First-principles data

| formula | symmetry | case | method | remark | result |
|---|---|---|---|---|---|
| bare NiSi(010), in the setting Pnma, whose b is the shortest axis versus amorphous SiO2 with 4.1 OH per nm² | - | initial uptake of MoCl5 after the inhibitor (dimethylamino)trimethylsilane (100 Pa; a layer with a one-molecule gap in each cell wherever it stays, which leaves NiSi(010) with none), precursor at 10 Pa | transition-state theory on rev-vdW-DF2//r²SCAN+rVV10 (no better than guessing on published processes) | this method missed its lab check on sticking probabilities; first steps on ideal surfaces, not a film's selectivity; one patch of a glass that a learned potential made; the slab has a lower form; this approach missed its lab check on selectivity; uptake on NiSi(010) may be too high | log10 of the uptake rate ratio, NiSi(010) versus SiO$_2$, 250 °C 8.4 |
| interstitial nitrogen at the (310)[001] Σ5 symmetric tilt grain boundary of fluorite NiSi$_2$ | - | one solute atom per 0.92 nm² | RPBE | not checked against measurements; the fracture surfaces are metastable; the cut leaves faces that lie above the crystal's plain ones | Rice-Wang change in cleavage work per impurity atom (negative when embrittling), impurity left in place on cleavage 0.34 eV |
| OH⁻ attack with Si–N bond breaking at the SiF$_2$-NH site of a SiF$_2$NH(SiH$_2$NH)$_2$ ring cluster representing silicon nitride in aqueous medium | - | 3 further explicit waters, etchant at 1 mol/L, associative path | ωB97M-V/SMD//B3LYP-D4 | this method missed its lab check; in ωB97M-V/SMD it lies below a neighboring minimum, so is no barrier from that side | Gibbs free energy change from the isolated reactants to the third transition state (coupled Si-N cleavage and H transfer) at 25 °C 4.3 kJ mol⁻¹ |
| gaseous Zr(OMe)4(NH3) | - | name: amminetetramethoxozirconium | ωB97M-V//ωB97X-D3(BJ) | - | E(cation, optimized) − E(cation, neutral geometry) -1.16 eV |
| gaseous SiH2(py) | - | name: dihydrido(pyridine)silicon | binary-encounter-Bethe (BEB) theory on Hartree-Fock orbitals with an ωB97M-V threshold | not checked against measurements | total electron impact ionisation cross-section at 50 eV 16.0 Å²; total electron impact ionisation cross-section at 70 eV 16.5 Å²; total electron impact ionisation cross-section at 100 eV 15.7 Å²; total electron impact ionisation cross-section at 200 eV 12.2 Å²; total electron impact ionisation cross-section at 500 eV 7.01 Å²; total electron impact ionisation cross-section at 1000 eV 4.23 Å² |
| Mg-substituted wurtzite Al$_{0.75}$Sc$_{0.25}$N, 12.5% on cation sites, with 4.17% of N sites vacant to compensate | - | stress-free, one quasi-random Al30Sc12Mg6N46 cell, uniform polarization reversal through the layered hexagonal structure | DFT-PBEsol | the same calculation in r2SCAN+rVV10 missed its lab check; real films switch at far lower fields | forward-switching intrinsic E$_c$, from the steepest gradient of the energy–polarization path 9.3 MV/cm; intrinsic E$_c$ from the steepest slope of the path (backward) 4.8 MV/cm |
| amorphous InGaO_x (In/Ga = 1/5) | - | Ga atom (bonded to 4 O; 3.92 Å from the defect) at an O vacancy holding one H (charge +1; as H on metal; the missing O was bonded to 3 Ga; nearest metals Ga at 2.0 Å, Ga at 2.2 Å, Ga at 2.7 Å, Ga at 3.0 Å and Ga at 3.3 Å) | DFT (r2SCAN) | not checked against measurements; a learned potential made the glass; includes a lasting rearrangement of the glass; without the cell's charged background, about 0.2 eV higher per unit of positive charge; with the core hole its sign may differ | initial-state Ga 1s core-level shift (CLS) from the mean Ga binding energy in the defect-free film 0.13 eV; defect-induced initial-state shift in the Ga 1s binding energy of the same atom 0.09 eV |
| gas-phase reaction Hf(NH2)3(NMe2) → Hf(NH2)2(NMe2) + NH2 | - | - | ωB97M-V//PBE0-D3(BJ) | not checked against measurements; a structure keeps a stray imaginary mode | DH_298 (bond dissociation enthalpy) 444.0 kJ mol⁻¹; reaction free energy at 298 K and 1 bar 397 kJ mol⁻¹; reaction free energy at 500 K and 1 bar 365 kJ mol⁻¹; reaction free energy at 700 K and 1 bar 335 kJ mol⁻¹ |
| bare CoSi$_2$(111) slab whose topmost trilayer is Si–Co–Si | - | B atom (in B2H5; bonded to 4 H and B) of reacted B2H6 (split into B2H5 (on Co and Si) and H (on Co)), coverage 0.91 per nm² | r²SCAN ΔSCF on r²SCAN+rVV10 geometries | not checked against measurements; other products may be lower | binding-energy shift ΔE$_B$ of the B 1s level from that of B bound to 4 H and one B in gaseous B$_2$H$_6$ after addition of the adsorbate-free surface's work function φ -2.07 eV; ΔBE_initial(B 1s) vs B bonded to 4 H and B in gas-phase B$_2$H$_6$ (adsorbate-free surface WF added) 0.87 eV; final-state contribution to the B 1s core-level shift relative to B bonded to 4 H and B in gas-phase B$_2$H$_6$ after adding the work function of the adsorbate-free surface -2.94 eV |
| O$_2$* → 2 O* on O-precovered Ru(10$\bar{1}$5) (8.9 O/nm²) | - | 1.35 nm² cell | harmonic transition-state theory on optB88-vdW//rev-vdW-DF2 | the same calculation in rev-vdW-DF2 missed its lab check on clean surfaces' barriers; the layer rearranges into a higher form than its reference, and a lower one may exist; the search may have missed a lower arrangement of the layer | log10 of the forward rate coefficient in s⁻¹ at 200 °C 9.4; log10 of the forward rate coefficient in s⁻¹ at 300 °C 10.0; log10 of the forward rate coefficient in s⁻¹ at 400 °C 10.5; log₁₀(k_−1/s⁻¹), reverse step, per site with θ = 1 for each reacting adsorbate, T = 300 °C -6.6 |
| β-Ga2O3 (C2/m) with B on 4.17% of the Ga sites (1.6×10²¹ cm⁻³) | - | periodic array of neutral dopants, site beside 4 O, at the undoped r2SCAN lattice, site symmetry m, no spin-orbit coupling | DFT (r2SCAN) | not checked against measurements; another form is close in energy, and other methods may prefer it | rms electron–defect scattering matrix element of the dopant multiplied by supercell volume Ω, for q = 0.67 Å⁻¹ at 1.21 eV from the conduction band edge 62 eV Å³ |
| ZnSe | F$\bar{4}$3m, No. 216 | Al substituting for Zn at the (111) coherent twin boundary, a rotation twin, charge +1 | DFT (r2SCAN) | not checked against measurements | dopant segregation energy at the site closest to the fault plane, taken from the side of the polar fault with the lower dopant energy, negative values meaning segregation is favored 0.006 eV; minimum segregation energy over sites near the planar fault, for the side of the polar fault on which the defect has the lower energy, negative if bound to the fault -0.009 eV |